With optB88-vdW//rev-vdW-DF2, we obtain for MoBr3(ads) → MoBr2(ads) + Br(ads) on Si-terminated Mo3Si(110) (remark: the same calculation in rev-vdW-DF2 missed its lab check) an activation barrier relative to the adsorbed reactant of 0.16 eV.